formula, symmetry, case, method, result
MoSSe, #6, "sheet, layer count 2", PBE+D3(BJ), average nearest-neighbor distance ⟨d_NN⟩ 2.443 angstrom; thickness d from the bottommost to the topmost atom 9.520 angstrom; average spacing between adjacent layers 6.175 angstrom
AlBN2, #156, "(11-20) slab, film thickness 7.1 Å", DFT-PBE, average nearest-neighbor distance ⟨d_NN⟩ 1.632 angstrom; slab thickness d between the centres of the outermost atoms 6.394 angstrom; shortest interatomic contact 1.415 angstrom